{"compound": "a-InGaZnO₄ at a low density of 4.75 g/cm³", "system": "O atom (bonded to 2 In and 1 Ga; 3.84 Å from the defect) at interstitial H (charge -1; as H on metal; nearest metals Zn at 1.7 Å, In at 2.1 Å, Zn at 2.9 Å, In at 2.9 Å and Ga at 3.3 Å)", "method": "r2SCAN", "remark": "not checked against measurements; a learned potential made the glass; usually not the lowest form at this charge; without the cell's charged background, about 0.2 eV higher per unit of positive charge; with the core hole its sign may differ", "initial-state O 1s core-level binding energy shift relative to the O average in the defect-free film [eV]": -0.26, "initial-state ΔBE(O 1s) vs. the same atom without the defect [eV]": -0.47}
{"compound": "amorphous In-Ga-O with In:Ga = 1:5", "system": "O atom (bonded to 3 Ga; 2.93 Å from the defect) at an O vacancy (charge 0; the missing O was bonded to 1 In and 2 Ga; nearest metals In at 1.5 Å, Ga at 1.8 Å, Ga at 2.5 Å, Ga at 3.4 Å and Ga at 3.7 Å)", "method": "r2SCAN", "remark": "not checked against measurements; a learned potential made the glass; with the core hole its sign may differ", "initial-state O 1s core-level binding energy shift relative to the O average in the defect-free film [eV]": -0.03, "initial-state ΔBE(O 1s) vs. the same atom without the defect [eV]": 0.20}